First-principles data

According to optB88-vdW, NiCu (P4/nmm) has a calculated band gap of 0.0 eV.
According to DFT-PBE, ReMoS2Te2 (P3m1) has a calculated band gap of 0.0 eV.
At the rev-vdW-DF2 level, PbGeCSi (P3m1) (under an applied pressure of 1.5 GPa) shows a calculated band gap of 0.0 eV.
According to DFT-r2SCAN, CdHgSeTe (R3m) (under an applied pressure of 3 GPa) (remark: doubtful: so small a gap may close between the k-points) has a calculated band gap of 0.1 eV.